First-principles data

Compound & Symmetry & Method & m_e* (DOS) [m_0] & Effective density of states in the conduction band at 300 K [per cm³] & Hole effective mass [m_0] & Valence-band density-of-states effective mass [m_0] & N_V (300 K) [per cm³] & Energy spacing of the two uppermost valence bands [eV] \\
\hline
LiAg4F5 & #79 & DFT (r2SCAN) & 0.70 & 1.5e+19 & 3.7 & 16 & 1.6e+21 & 0.00 \\